{"formula": "Cd3MgSe2Te2", "sg": "P3m1", "xc": "r²SCAN", "ρ [g/cm³]": 5.087, "nearest-neighbor distance averaged over all atoms [angstrom]": 2.708, "lattice parameter a [angstrom]": 4.472, "unit cell dimension c [angstrom]": 14.60, "⟨d⟩ from the Mg site to its 4 NNs [angstrom]": 2.771}
{"formula": "Hf3Te", "sg": "#223", "xc": "r²SCAN", "ρ [g/cm³]": 12.94, "nearest-neighbor distance averaged over all atoms [angstrom]": 2.852, "lattice parameter a [angstrom]": 5.541, "⟨d⟩ from the Hf site to its 14 NNs [angstrom]": 3.220}
{"formula": "SrInAlTe4", "sg": "#125", "xc": "r²SCAN", "ρ [g/cm³]": 4.902, "nearest-neighbor distance averaged over all atoms [angstrom]": 2.795, "lattice parameter a [angstrom]": 8.430, "unit cell dimension c [angstrom]": 7.053, "⟨d⟩ from the Sr site to its 8 NNs [angstrom]": 3.515}
{"formula": "Ta4Al", "sg": "I4/m", "xc": "r²SCAN", "ρ [g/cm³]": 14.00, "nearest-neighbor distance averaged over all atoms [angstrom]": 2.835, "lattice parameter a [angstrom]": 7.160, "unit cell dimension c [angstrom]": 3.475, "⟨d⟩ from the Ta site to its 12 NNs [angstrom]": 2.968}